an antiparallel bilayer of ZrSe2 in AbC CbA stacking (at +2% biaxial strain, sites lettered from the bottom, anions in capitals) was studied in optB86b-vdW (remark: not checked against measurements; sensitive to the choice of valence shells), where its energy relative to AbC AcB stacking equals 69.93 meV per unit cell and its interlayer spacing between the facing atomic planes equals 3.584 Å.